DFT results

1. AsSeCl (P3m1), +3% isotropic strain within the (0001) plane: rVV10 (remark: without LO-TO splitting) highest-frequency Γ mode without LO–TO splitting 242 cm-1